F-43m InP host with zirconium incorporated at 3.12% of the indium lattice positions (6.1×10²⁰ cm⁻³), periodic array of neutral dopants, undoped r2SCAN+rVV10 lattice, site symmetry -42m, no SOC | TASK on r²SCAN geometries (remark: not checked against measurements; another form is close in energy, and other methods may prefer it) | band center of the lowest majority-spin Zr d-derived CB state above the valence-band maximum 2.04 eV | bottom of the lowest-lying majority-spin zirconium d band in the conduction band above the valence-band edge 1.97 eV | upper edge of the lowest majority-spin Zr d band in the conduction band, above the VBM 2.13 eV | fractional occupation of the lowest-energy majority-spin Zr d level in the CB 0.0 % | Zr contribution to the lowest Zr d level in the conduction band, majority-spin channel 63 %